Calculated properties

* rhombohedral Ga<sub>4</sub>Al<sub>2</sub>BP<sub>7</sub> (R3m), Ge incorporated on the Al sublattice (Ge<sub>Al</sub>) (site 2 of 2), 1 of 6 replaced: WC (remark: doubtful) net spin moment of the cell 0.480 μB, largest spin moment on one atom 0.049 μB
* rhombohedral Mg<sub>2</sub>IrInO<sub>6</sub> (R3), neutral In-on-Ir antisite defect (In<sub>Ir</sub>), 40-atom supercell: r²SCAN (remark: not the ground state) net spin moment of the cell 8 μB, largest spin moment on one atom 1.172 μB
* hexagonal NaLiTe (P-62m), Bi incorporated on the Te sublattice (Bi<sub>Te</sub>) (next to 6 Li and 3 Na), 1 of 9 replaced: optB88-vdW+SOC (remark: doubtful) net spin moment of the cell 0.484 μB, largest spin moment on one atom 0.148 μB, largest orbital moment on one atom, in size 0.128 μB
* TiGeO4 (P2/c), Er substituting for Ti, 1 in 4: SCAN+rVV10 net spin moment of the cell 4 μB, largest spin moment on one atom 3.210 μB
* monoclinic PbZr<sub>3</sub>O<sub>7</sub> (P2<sub>1</sub>/m), N incorporated on the O sublattice (N<sub>O</sub>) (site 6 of 7), 1 of 28 replaced: LDA (remark: doubtful: the moment doesn't fit the electron count, so bands are partly filled on this k-mesh) net spin moment of the cell 0.555 μB, largest spin moment on one atom 0.070 μB
* cubic NaO<sub>3</sub>Cl, Mg incorporated on the Na sublattice (Mg<sub>Na</sub>), 1 of 8 replaced: r2SCAN+D4 net spin moment of the cell 1 μB, largest spin moment on one atom 0.082 μB
* tetragonal AgInGeS4 (I-4), Sn on the In site, substitution level 1/5: GGA-PBEsol (remark: doubtful: the k-mesh, or the interpolation on it, may be too coarse) net spin moment of the cell 0.926 μB
* kesterite Cu<sub>2</sub>ZnSnSe<sub>4</sub>, Ni incorporated on the Sn sublattice (Ni<sub>Sn</sub>), 1 of 5 replaced: r²SCAN net spin moment of the cell 2 μB, largest spin moment on one atom 1.262 μB
* CsCdN3O6 (R3), S substituting for N, 16.7% S: HLE16 net spin moment of the cell 0.998 μB, largest spin moment on one atom 0.316 μB
* periclase (MgO), Se incorporated on the Mg sublattice (Se<sub>Mg</sub>), 1 of 27 replaced: GGA-PBEsol net spin moment of the cell 2 μB, largest spin moment on one atom 0.651 μB
* trigonal Mg<sub>3</sub>Cd<sub>2</sub>ZnSe<sub>6</sub> (P3m1), As incorporated on the Se sublattice (As<sub>Se</sub>) (next to 1 Mg and 3 Zn), 1 of 24 replaced: r²SCAN net spin moment of the cell 1 μB, largest spin moment on one atom 0.367 μB
* monoclinic UPd2S4 (C2/c), Se on the S site, substitution level 1/16: BEEF-vdW net spin moment of the cell 8 μB, largest spin moment on one atom 2.108 μB
* orthorhombic K<sub>3</sub>NbSe<sub>2</sub>Te<sub>2</sub> (Fmm2), As incorporated on the Te sublattice (As<sub>Te</sub>), 1 of 8 replaced: r²SCAN net spin moment of the cell 1 μB, largest spin moment on one atom 0.383 μB
* WMoSe2Te2 (P-3m1), V substituting for W, 1 in 6: r²SCAN (remark: doubtful) net spin moment of the cell 0.269 μB, largest spin moment on one atom 0.299 μB
* 4H hexagonal Ag, substitutional Mo (Mo<sub>Ag</sub>) (site 1 of 2), 1 of 36 replaced: r²SCAN (remark: doubtful) net spin moment of the cell 3.412 μB, largest spin moment on one atom 2.987 μB
* rhombohedral AcCd<sub>2</sub>BiO<sub>6</sub> (R3), Ag incorporated on the Cd sublattice (Ag<sub>Cd</sub>) (site 2 of 2), 1 of 6 replaced: r²SCAN net spin moment of the cell 1 μB, largest spin moment on one atom 0.392 μB